First-principles data

crystal, symmetry, case, method, remark, net unpaired spin on all gallium atoms combined [electrons], net unpaired spin on all indium atoms combined [electrons], net unpaired spin on all oxygen atoms combined [electrons], net unpaired spin on all tungsten atoms combined [electrons], net unpaired spin on all zinc atoms combined [electrons]
InGaZnO4 (IGZO), "P2/m, No. 10", "W atom occupying an In lattice site next to a Ga vacancy, Ga/Zn row ordering, q = +1, S = 1/2, In site (6 × O, mean distance 2.19 Å), ~C1 symmetry", HSE06 hybrid DFT, not fully relaxed, -0.01, 0.00, 0.99, 0.00, 0.02